DFT results

LiO3Cl in P21/m
functional: MACE-MPA-0 (machine-learned potential)
formation energy: -0.81 eV atom⁻¹
expt.: LiO3Cl (phase not stated): formation enthalpy = -369 kJ/mol (298 K)

SrAl2SnO6 in I-42m
functional: AM05
remark: doubtful: it includes the strain energy of another functional's geometry
formation energy: -2.46 eV atom⁻¹

Ti3Lu4O12 in R-3
functional: PW91
remark: doubtful: it includes the strain energy of another functional's geometry
formation energy: -3.42 eV atom⁻¹

VNbTaN3 in Amm2
functional: DFT-PBEsol
formation energy: -1.33 eV atom⁻¹

Mn4Cu4PAs3 in Amm2
functional: DFT-PBEsol
remark: not the ground state
formation energy: -0.05 eV atom⁻¹

Suzuki-type CoLi6Cl8
functional: DFT-PBE
formation energy: -1.58 eV atom⁻¹

Cd3SSeTe in P3m1
functional: DFT-PBE
formation energy: -0.54 eV atom⁻¹

TiCaAsBr in Pmm2
functional: DFT-r2SCAN
remark: doubtful: it includes the strain energy of another functional's geometry
formation energy: -1.07 eV atom⁻¹